BaAu2 in P6/mmm was studied in DFT (r2SCAN), where its rigidity modulus equals 18 GPa and its Young's modulus E equals 49 GPa. La2RhIr in Amm2 was studied in DFT (r2SCAN), where its E_f equals -0.76 eV/atom. Mg3CuB4 in P-6m2 was studied in DFT (r2SCAN), where its ρ_calc equals 3.29 g/cm³, its cohesive energy Ec equals 4.31 eV/atom and its density of states at the Fermi energy equals 0.22 per eV per atom. La2InGa2 in Immm was studied in DFT (r2SCAN), where its net magnetization equals 0.00 μ_B/atom. Within DFT-PBE, ScNiSi in Pnma is found to have a ρ_calc of 4.87 g/cm³, an energy relative to the most stable decomposition products of -46 meV atom⁻¹, a cohesive energy Ec of 5.37 eV/atom and a density of states at the Fermi energy of 0.49 per eV per atom. Within r²SCAN linear response, Monte Carlo, ZnVCl4 in Pmc21 is found to have an AFM transition temperature T_N from linear-response Jij of 240 K. Within DFT (r2SCAN), ordered Na0.5Li0.5TaO3 in P-31m is found to have an E_f of -2.81 eV/atom. Within DFT (r2SCAN), MnPdHg8 in I4/mmm is found to have a ρ_calc of 11.90 g/cm³, a cohesive energy Ec of 1.17 eV/atom and a density of states at the Fermi energy of 0.34 per eV per atom.